DFT results

At the MACE-MPA-0 (machine-learned potential) level, CoNi8CuSn2 in P3m1 shows a V/N of 13 Å³ per atom. At the HSE06 hybrid DFT level, SiP4Se7 in P-3m1 (remark: doubtful) shows a computed minimum direct band gap of 0.332 eV. According to DFT (PBEsol), In2CS in I-42d has a Debye temperature (elastic) of 317.4 K. At the DFT-LDA level, Fe4PtNi in P6/mmm (biaxially strained by +2% in the (0001) plane, cell otherwise fixed) shows a N(E) within ~0.2 eV of E_F of 1.368 states/eV per atom, a DOS spin polarization near E_F of 26.03 % and a highest spin moment of any atom of 1.998 μ_B. According to DFT (PBEsol), Sc3CoGa3Ge2 in P-62m (+1.5% uniaxial strain parallel to [1-100]) has a N(E) within ~0.2 eV of E_F of 0.314 states/eV per atom, an energy difference ΔE with respect to the unstrained lattice of 1.833 meV atom⁻¹ and a uniaxial stress σ (positive in tension) of 2.330 GPa. According to HSE06+D3(BJ), nitrosyl bromide in Pnma has a computed minimum direct band gap of 2.366 eV. According to mBEEF, Ba2FePtO6 in Fm-3m has a N(E) within ~0.2 eV of E_F of 0.344 states/eV per atom, a DOS spin polarization near E_F of -91.91 % and a highest spin moment of any atom of 3.979 μ_B. At the PBE0-1/3 level, Li3AsO4 in P-43n (-1.5% biaxial strain in the (001) plane) shows a computed E_gap of 7.7 eV. According to rev-vdW-DF2, PICl6 in P-421m (P = 2 GPa) has a V/N of 26 Å³ per atom. At the r2SCAN meta-GGA level, ordered SnS0.25Se0.25Te0.5 in Cmmm (P = 4 GPa) shows a lattice constant a of 8.535 angstrom, a b-axis lattice constant of 12.04 angstrom, a lattice parameter c of 4.252 angstrom, a density of 6.390 g/cm³, an average distance from each atom to its closest neighbor of 2.982 angstrom and a largest Sn–ligand distance in the first coordination shell of 3.078 angstrom. At the DFT (PBEsol) level, RuPt4NiGe4 in Amm2 shows a lowest zone-center optical phonon frequency (negative if imaginary) of 71.01 cm-1. At the r2SCAN+D3(BJ) level, V3Se2Te4 in P3m1 (in the unit cell of Mo3Se2Te4) shows a net spin moment of 0.3 μ_B/atom.